GePoO₄ [I4₁/a, No. 88] by DFT-r2SCAN → modulus of rigidity (G) 73 GPa, Young's modulus 194 GPa
BeCP2 [I-42d] by DFT-r2SCAN → density 2.83 g/cm^3, signed distance to the hull of all other phases (positive above) 321 meV/atom, cohesive energy 4.53 eV/atom
VP₂O₆ [C2/c, No. 15] by r²SCAN+U → density 3.30 g/cm^3, signed distance to the hull of all other phases (positive above) 16 meV/atom
Au3AsS3 [P-3m1] by strained cells' levels (r²SCAN, without spin-orbit coupling) → electron deformation potential 1.5 eV
NbS₄ [P4/mcc, No. 124] by DFT-r2SCAN → density 3.89 g/cm^3, signed distance to the hull of all other phases (positive above) 117 meV/atom, cohesive energy 4.30 eV/atom, electronic density of states at the Fermi level N(EF) 0.20 per eV per atom; vs experimental value: NbS4 (amorphous): density 3.38 g/cm³ (mechanochemically prepared powder, gas pycnometry)
TlSe-type TlInS2 [I4/mcm], temperature: 600, bands: hse06, carriers: holes, doping: 19 by r²SCAN's bands fitted to HSE06's (with spin-orbit coupling) → input bandgap (HSE06+SOC) 1.18 eV
AlSbO₄ [I4₁md, No. 109] by DFT-HSE06 → theoretical minimum direct energy gap 3.57 eV, theoretical SOC-corrected band gap 3.58 eV, density 5.79 g/cm^3, signed distance to the hull of all other phases (positive above) -109 meV/atom
(101)-oriented Ca₂TcC₂ surface [Pnma, No. 62] by DFT-PBEsol → surface energy 1.11 J m-2
LiLaMg₂ [F-43m, No. 216] by DFT-r2SCAN → density 3.13 g/cm^3, cohesive energy 2.33 eV/atom, electronic density of states at the Fermi level N(EF) 0.325 per eV per atom
(001)-oriented TiFe₄Co₄ZnGa₂ surface [I-4m2, No. 119] by DFT-r2SCAN → surface energy 2.02 J m-2
TaMo₃O₈ [P1, No. 1] by DFT-r2SCAN → average volume per atom 11.2 Å3/atom
(10-17)-oriented CaMg₄SnBi₂ surface [R-3m, No. 166] by DFT-r2SCAN → surface energy 0.57 J m-2
HgAl₂SiSb₄ [I-42m, No. 121] by r²SCAN with the gap of HSE06, with independent particles → extinction coefficient k of the film at 365 nm 2.27, optical constant n of the film at a wavelength of 365 nm 3.65
(01-18)-oriented Sc₃B₄O surface [R-3m, No. 166] by DFT-r2SCAN → surface energy 2.07 J m-2
(001)-oriented scheelite-type SrMoO₄ surface by DFT-r2SCAN → ionisation energy 7.40 eV
Hf₂NiAs₂ [P6₃/mmc, No. 194] by DFT-r2SCAN → average volume per atom 16.9 Å3/atom